Calculations on a surface Ir atom (bonded to 9 Ir, and to As of the adsorbate; 0.1 Å above the adsorbate-free surface's top heavy atom) beside reacted AsH3 (split into As (on Ir) and 3 × H (on Ir)) on bare Ir(111) (coverage 0.98 per nm²) with PBEsol ΔSCF on r²SCAN+rVV10 geometries (remark: its lab check passed, but had no case like this; other products may be lower) yield a core-level Ir 4f7/2 binding energy (from the Fermi level, calibrated to one measured line) of 60.45 eV and a core-level Ir 4f7/2 binding-energy shift (relative to the substrate's own line) of -0.35 eV.